DFT results

With DFT-r2SCAN, we obtain for Sr3SnGe2F18 [No. 155] a mean electron mass of 0.70 electron masses.
With mBEEF, we obtain for substitutional cadmium on the copper site in MgHfNiCu [No. 216] (substitution level 1/8) (remark: doubtful: it includes the strain energy of another functional's geometry) a substitution energy of 0.69 eV.
With BLYP, we obtain for substitutional tin on the aluminum site in Pt3Al [No. 127] (substitution level 1/8) a density of states within about 0.4 eV of the Fermi level of 0.523 states/eV per atom.
With DFT-PBEsol, we obtain for the Zr2Ta2WC5 (100) surface [No. 12] (t_film = 13.8 Å) a surface energy of 3.52 J/m².
Calculations on substitutional silicon on the phosphorus site in a sheet of P2WO8 (substitution level 1/6) with DFT-HSE06 (remark: doubtful) yield an electron affinity of 9.09 eV.
With r2SCAN+rVV10, we obtain for SnSi4C3Ge2 [Imm2] a volume of 16.0 Å³ per atom.
With BEEF-vdW, we obtain for substitutional bismuth on the tellurium site in Hg4S2SeTe [No. 121] (substitution level 1/4) a substitution energy of 1.12 eV.
With optB88-vdW, we obtain for Ba2AgZn7 [P-4m2] a density of states within about 0.4 eV of the Fermi level of 0.592 states/eV per atom.
With DFT-PBEsol, we obtain for substitutional platinum on the palladium site in PdNi3GeSi [No. 156] (substitution level 1/6) a density of states within about 0.4 eV of the Fermi level of 0.507 states/eV per atom.
Calculations on CsRbHOCl [No. 8] with DFT-HSE06 yield a computed widest gap near the Fermi level of 4.679 eV and a computed gap between filled and empty levels of 4.679 eV.
With vdW-DF3-opt2, we obtain for the (100) surface of MoPd3 [I4/mmm] (5.7 Å film) a surface energy of 2.47 J/m².
Calculations on Ta2Nb2C3 [R-3m] with DFT-PBEsol yield a lowest optical phonon at the zone centre (negative if imaginary) of 61.97 cm⁻¹.
With BEEF-vdW, we obtain for the Zr2Ni2In (100) surface [No. 65] (t_film = 7.8 Å) (remark: doubtful: it includes the strain energy of another functional's geometry) a surface energy of 1.82 J/m².
With DFT-HSE06, we obtain for a neutral zinc vacancy (site 1 of 3) in CdHgZn3Te5 [No. 1] (30 atoms per supercell, pure elements as reference) (remark: doubtful: it includes the strain energy of another functional's geometry) a defect formation energy of 3.09 eV.
With BEEF-vdW, we obtain for a neutral Fe vacancy in quadruple perovskite SrFe4Cu3O12 [Im-3] (40-atom cell) a density of states within about 0.4 eV of the Fermi level of 0.399 states/eV per atom, a spin polarisation near the Fermi level of -10.50 %, a net spin moment of the cell of 19.67 μB and a largest spin moment on one atom of 3.304 μB.
Calculations on substitutional lead on the cadmium site in Sr2PbO4-type dicadmium stannate (substitution level 1/8) with DFT-r2SCAN yield a substitution energy of 0.75 eV.